Calculated properties

Formula & Symmetry & System & Functional & Remark & Result \\
\hline
IrSi & Pnma & Au on Si's site & optB86b-vdW on r2SCAN geometries & not checked against measurements & solution energy of Au relative to bulk Au and bulk Si 3.20 eV \\
CF$_4$ on clean β-Si$_3$N$_4$(0001) & - & 0.67 intact molecules per nm² & ωB97M-V//r2SCAN+rVV10 & not checked against measurements; the surface is metastable, as it has a lower form; at best metastable, as a reacted form is lower in r2SCAN+rVV10 & E$_{ads}$ (negative for stable adsorption) -0.42 eV \\